DFT results

* amorphous SiO2 surface at a coverage of 4.1 OH per nm², C atom (in C6H16NSi; bonded to 3 H and C; one of 4 alike) of reacted SiH3(NiPr2) (split into C6H16NSi (on O) and H (on Si)), surface coverage 0.69 nm⁻²: r²SCAN+rVV10 (remark: one small patch, and a learned potential made the glass; the surface is metastable, as it has a lower form; other products may be lower) r(C-H) 1.09 Å, bond distance R(C–C) 1.53 Å, perpendicular height above the outermost heavy atom of the adsorbate-free substrate -0.4 Å
* pristine ruthenium (0001) substrate, C atom (bonded to H and 2 C, and to Ru of the surface; one of 3 alike) of intact adsorbed benzene, surface coverage 0.99 nm⁻²: r²SCAN+rVV10 r(C-H) 1.08 Å, bond distance R(C–C) 1.44 Å, C–Ru(surf) bond length 2.15 Å, perpendicular height above the outermost heavy atom of the adsorbate-free substrate 2.2 Å
* Si(100)-(2×1), with one H on each dimer atom, C atom (in C8H11O2Si; bonded to 3 H and O; one of 2 alike) of the adsorbed product of the step Si-H* + SiPh(OMe)3 → Si-SiPh(OMe)2* + MeOH, coverage 0.85 per nm²: r²SCAN+rVV10 (remark: the product may have lower forms) r(C-H) 1.09 Å, r(C-O) 1.42 Å, perpendicular height above the outermost heavy atom of the adsorbate-free substrate 3.3 Å
* bare α-Al2O3 (0001) substrate, C atom (bonded to 2 H, C and Ga; one of 2 alike) of intact adsorbed GaEt3, surface coverage 0.73 nm⁻²: r²SCAN+rVV10 (remark: at best metastable, as a reacted form is lower) r(C-H) 1.09 Å, bond distance R(C–C) 1.54 Å, r(C-Ga) 1.99 Å, perpendicular height above the outermost heavy atom of the adsorbate-free substrate 2.7 Å